formula  space group  system  functional  remark  result
Ti5Si3  P63/mcm, hexagonal  Ni-on-Ti substitution (Ni_Ti), the lowest of the inequivalent sites, rich limits set by the pure elements or spontaneous vacancies, ignoring other compounds  optB86b-vdW on r2SCAN geometries  not checked against measurements; a lower electronic state may exist  dissolution energy of Ni from bulk Ni (Ti-rich) 0.92 eV; dissolution energy of Ni from bulk Ni (Si-rich) -0.32 eV
antipolar orthorhombic (Pbca) ZrO2 with Sr on 3.12% of the cation sites and compensating vacancies on 1.56% of the O sites  -  clamped to the polar phase's (111) plane at -2% biaxial strain, in its own lowest orientation, one quasi-random Zr31SrO63 cell  LDA  not checked against measurements  smallest pseudocubic lattice constant 4.967 Å; length of the middle pseudocubic axis 5.025 Å; longest pseudocubic lattice parameter 5.181 Å
amorphous indium gallium oxide with an atomic In:Ga ratio of 3:1  -  In atom (bonded to 6 O; 2.77 Å from the defect) at interstitial H (charge +1; as a hydroxyl; nearest metals In at 2.4 Å, Ga at 2.7 Å, In at 2.7 Å, In at 2.8 Å and In at 2.9 Å)  LAK on r2SCAN geometries  such values missed their lab check, which had only other elements; a learned potential made the glass  ¹¹⁵In NQCC (C_Q) 359 MHz
amorphous SiO2 after drying, with 1.4 free OH/nm² and exposed, strained Si centers  -  N atom (bonded to H and 2 Si, and to Si of the surface) of intact adsorbed SiMe3(NHSiMe3), coverage 0.69 per nm²  HSE06 ΔSCF on r2SCAN+rVV10 geometries  not checked against measurements; one small patch, and a learned potential made the glass; the surface is metastable, as it has a lower form  core-level N 1s binding-energy shift (relative to N bonded to H and 2 Si in gaseous SiMe3(NHSiMe3)) 2.29 eV
gaseous AuMe(N2)  -  name: (dinitrogen)(methyl)gold  ωB97X-D3(BJ)  -  net Hirshfeld charge on the Au atom 0.14 e; Hirshfeld charge on the CH₃ ligand -0.22 e; Hirshfeld charge on the dinitrogen ligand 0.08 e
missing O atom near the interface of amorphous SiO2 with amorphous InGaZnO4  -  4.2 Å into the amorphous InGaZnO4 from interface 1, at a site bonded to 1 Ga + 2 In  r2SCAN  one site in one model; shallow levels aren't counted; a nearby site is lower; a lower state of another sort isn't counted; a lower structure may be missing  Fermi-level-independent charge state in the band gap of amorphous InGaZnO4 2 e
detachment of NH3 from surface-bound Hf(NH3), with both NH3 and Hf staying adsorbed, on Hf/N-terminated HfN(100)  -  -  harmonic transition-state theory on RPBE//rev-vdW-DF2  the program warned about an electronic state  log10 k_f(200 °C) in s⁻¹ 3.6; log10 k_f(300 °C) in s⁻¹ 5.1; log10 k_f(400 °C) in s⁻¹ 6.1; common logarithm of the rate constant of the back reaction in s⁻¹ per site, at 300 °C and unit coverages 7.7
Mo(110)-(2×1) with 0.5 ML of O in threefold hollow sites  -  N atom (in C9H17HfN2; bonded to 2 C and Hf) of reacted HfCp(NMe2)3 (split into C9H17HfN2 (on Mo and O) and C2H6N (on Mo)), coverage 0.89 per nm²  r2SCAN ΔSCF on r2SCAN+rVV10 geometries  its lab check passed, but had no case like this; other products may be lower; the hole is probably overscreened in this small cell  nitrogen 1s electron binding energy below the Fermi level after calibration against a single experimental peak 397.92 eV
Nb  Im-3m  free-standing 3.05 nm thick (110) film, 13 atomic layers, 300 K, current along [001]  r2SCAN  not checked against measurements  Sharvin conductance per unit width 67.9 G₀/nm; ballistic Landauer conductance per cross-sectional area G/A 1.72 ×10¹⁵ S/m²; Sharvin conductance per unit area relative to the bulk value 0.903; conductivity relative to bulk at the same constant relaxation time 0.822
gas-phase electron-impact dissociative ionization e + GaFI → GaF⁺ + I + 2e  -  -  PBE0-D3(BJ)//ωB97X-D3(BJ)  not checked against measurements  thermodynamic threshold energy at 0 K 11.38 eV
Sc-substituted wurtzite GaN (16.7% cation-site substitution)  -  (0001) film at 0% biaxial strain, one quasi-random Ga40Sc8N48 cell, lowest unconstrained path found for polarization reversal in 48 formula units  HSE06 on r2SCAN+rVV10 geometries  not checked against measurements  ΔE_sw (switching barrier) 96.7 meV per formula unit
electron-impact ion-pair formation from gas-phase NiCl2(AsH3) giving NiCl(AsH3)⁺ and Cl⁻  -  -  PBE0-D3(BJ)//ωB97X-D3(BJ)  not checked against measurements  thermodynamic threshold energy at 0 K 7.66 eV
W (110), bare  -  reaction [C3H9O3Si]* + HfCl4 → Cl* + [C3H9O3Si]HfCl3* at a full inhibitor layer of trimethoxy(phenyl)silane (bound by SiPh(OMe)3 → SiC9H13O3* + ½ H2; 1.3 per nm²), 1.48 nm² cell, gas at 10 Pa  transition-state theory on rev-vdW-DF2//r2SCAN+rVV10  not checked against measurements; a lower path may exist; from a constrained structure, not a true saddle; the top may be a constrained point on the way into the layer; with estimated vibrations  decadic logarithm of the rate coefficient in s⁻¹ for reaction out of the adsorbed state at 250 °C 7.4
non-crystalline InGaZnO4 formed by cooling at 270 kelvin per picosecond  -  O atom (bonded to 2 In and 1 Ga; 3.42 Å from the defect) at an O vacancy (charge +2; the missing O was bonded to 1 In, 1 Ga and 1 Zn; nearest metals In at 2.6 Å, Zn at 2.7 Å, Zn at 2.8 Å, Ga at 2.9 Å and In at 3.1 Å)  r2SCAN  such values missed their lab check; a learned potential made the glass; includes a lasting rearrangement of the glass  electric quadrupole coupling constant C_Q of the O-17 nucleus 5.19 MHz; η_Q 0.45
amorphous Si3N4, surface groups: 4.3 NH2/nm² + 4.3 NH/nm²  -  reaction [C5H8O2]H* + RuO4 → [C5H8O2]ORuO2(OH)* at a full inhibitor layer of pivalic acid (bound by tBuCOOH + NH2* → C5H9O2* + NH3; 3.4 per nm²), less one molecule per cell,, 1.16 nm² cell, gas at 10 Pa  transition-state theory on optB88-vdW//r2SCAN+rVV10  not checked against measurements; an unconfirmed saddle; its edge-sharing tetrahedra may be unusually reactive; one patch of a glass that a learned potential made; the slab has a lower form; with estimated vibrations  log10 of the net rate per site in s⁻¹ at 150 °C, for this reaction in the absence of competing ones -4.7; log10 of the net rate per site in s⁻¹ at 250 °C, for this reaction in the absence of competing ones -3.8; log10 of the net rate per site in s⁻¹ at 350 °C, for this reaction in the absence of competing ones -3.4
Cu4La3P4O2  I4/mmm, tetragonal  r2SCAN structure  r2SCAN + spin-orbit coupling + Boltzmann transport with a constant mean free path  the same calculation in r2SCAN missed its lab check; a component's sign depends on the scattering that is assumed; may not be converged; so anisotropic that a polycrystal's value can lie far from the mean  ordinary low-field Hall coefficient R_H for B ∥ a at 295 K (negative for electrons) 14.9 ×10⁻¹⁰ m³/C; low-field ordinary R_H (295 K, H ∥ c) 2.09 ×10⁻¹⁰ m³/C; ordinary Hall coefficient R_0 in the weak-field limit at 295 K, averaged over directions (negative for electron-like carriers) 10.7 ×10⁻¹⁰ m³/C
5-layer stack of MoS2 in AbA BcB CaC AcA CaC stacking  -  sites lettered from the bottom, anions in capitals  r2SCAN+rVV10  not checked against measurements  average electrostatic potential at the atoms of layer 2 relative to those of layer 1 (layers numbered from the bottom) -47.3 mV; areal density of electrons transferred upward from layer 1 to layer 2 1.69 ×10¹² cm⁻²; average electrostatic potential at the atoms of layer 3 relative to those of layer 2 (layers numbered from the bottom) -56.6 mV; areal density of electrons transferred upward from layer 2 to layer 3 1.78 ×10¹² cm⁻²; average electrostatic potential at the atoms of layer 4 relative to those of layer 3 (layers numbered from the bottom) -1.5 mV; areal density of electrons transferred upward from layer 3 to layer 4 -0.02 ×10¹² cm⁻²
removal of one neutral chlorine atom from MoCl2(CO)⁺ in vacuum to leave MoCl(CO)⁺  -  -  ωB97M-V//ωB97X-D3(BJ)  not checked against measurements  ΔE_diss(0 K) 3.34 eV
reaction SnCl4(g) + Si2H6(g) → Sn(SiH3)Cl3(g) + SiH3Cl(g)  -  -  ωB97X-D3(BJ)  -  entropy change from separated reactants to the transition state on the singlet potential energy surface at 298 K and 1 bar -158.8 J/(mol K); zero-point energy correction to the activation enthalpy from separated reactants (singlet pathway) 7.0 kJ/mol
SiO2-capped Si0.75Ge0.25(001) pseudomorphically strained to silicon  -  O atom (bonded to 2 Si at 1.65 to 1.66 Å with an angle of 148°; 3.7 Å from the defect's centre; 0.2 Å into the Si0.75Ge0.25 from the interface) at interstitial H (charge -1; 3.4 Å into the Si0.75Ge0.25 from the interface) in a stack  PBEsol ΔSCF on HSE06 geometries  atoms' shifts narrowly missed their lab check; one small model of the interface; the alloy is an ordered stand-in  ΔBE (O 1s, same atom, with defect minus without) -0.29 eV; initial-state contribution to the O 1s core-level shift relative to the same atom without the defect -0.30 eV; final-state component of the O 1s CLS vs. the same atom in the defect-free cell 0.01 eV
acac adsorbed on Co/Si-terminated CoSi(100) precovered with 15.4 Si per nm²  -  1.56 nm² cell, acac: acetylacetonate  rev-vdW-DF2  the surface itself rearranges; an adsorbed state may be short-lived; the layer is metastable  net adsorbate charge (Bader partitioning of the electron density) -2.07 e; ΔΦ (after minus before adsorption) -0.15 eV; highest-frequency harmonic mode of the adsorbate 3071 cm-1
hydroxylated monoclinic HfO2(-111), with 2.3 terminal OH and 2.3 bridging OH per nm²  -  band of the torsion of OH bonded to Hf (one mode per cell) at the reacting site before the step (O)2HfCl2* + H2O → (O)2HfCl(OH)* + HCl (earlier: HfCl4 binds at O-H and loses Cl as HCl, then the grafted group loses Cl as HCl to another O-H), 1.3 nm² cell  r2SCAN+rVV10  not checked against measurements  surface-normal component of the infrared intensity per cell 17 km/mol
amorphous Ga-Zn oxide (Ga:Zn = 1:2)  -  O atom (bonded to 2 Ga and 2 Zn; 2.90 Å from the defect) at an O vacancy holding one H (charge +1; as H on metal; the missing O was bonded to 2 Ga and 1 Zn; nearest metals Ga at 1.8 Å, Zn at 1.9 Å, Zn at 2.5 Å, Ga at 3.2 Å and Zn at 3.6 Å)  r2SCAN  such values missed their lab check; a learned potential made the glass; includes a lasting rearrangement of the glass  electric quadrupole coupling constant C_Q of the O-17 nucleus -2.92 MHz; η_Q 0.37
bare Rh(111)  -  reaction Me* + H* → CH4 (ligand's removal by adsorbed hydrogen; following CH4 → Me* + H*), 0.99 nm² cell  r2SCAN+rVV10  not checked against measurements; r2SCAN+rVV10's magnetism here may be an artefact; the reference surface isn't in its lowest form  energy of reaction to the separated products 0.25 eV; reaction energy with products still adsorbed 0.03 eV; energy required to desorb the gaseous product 0.22 eV